First-principles data

Calculations on Zr2NiAl3 [R-3m] with r2SCAN meta-GGA yield a density of 5.38 g/cm³, an energy above competing phases of 6 meV/atom, a cohesive energy of 5.10 eV/atom and a states at Fermi level of 0.27 per eV per atom. Calculations on TaGe [Pnma, orthorhombic] with r2SCAN meta-GGA yield a shear modulus of 79 GPa and a Young's modulus of 203 GPa. With r2SCAN+U, we obtain for an O self-interstitial (O(i)) in Ba4Mn3O10 [Cmce, orthorhombic] a binding energy of one added O atom of -0.39 eV, a volume that one added O atom takes up of 9.5 Å³, a change of the cell's net moment with one O atom added of 0.00 μB and a size of the change of volume on adding one O atom of 9.5 Å³. Calculations on Bi3SbS6 [P21/m, monoclinic] with r2SCAN meta-GGA yield a volume of 26.9 Å³/atom. Calculations on LaAuSb [P63/mmc, hexagonal] with r2SCAN meta-GGA yield a formation energy of -1.12 eV/atom. With r2SCAN meta-GGA, we obtain for Nd2MnGaO6 [P21/c, monoclinic] a volume of 11.8 Å³/atom. With r2SCAN+rVV10, we obtain for NiAs-type VP [P63/mmc] (no spin) a bulk modulus of 181 GPa. With r2SCAN meta-GGA, we obtain for the (010) facet of Nb2RuIr3 [Cmmm, orthorhombic] a surface energy of 3.11 J/m2.